Within r2SCAN, a substitutional Be impurity in cubic diamond (C) (charge +1, 3 unpaired electrons) is found to have a Be-C bond length (3 nearest C atoms) of 1.68 Å, a longitudinal force constant ΦL(Be–C) for the 3 C atoms nearest to Be of 8.9 eV/Å², a Be–C distance (4th nearest C atom) of 1.72 Å and a spring constant along the line from beryllium to the 4th closest carbon atom of 9.0 eV/Å².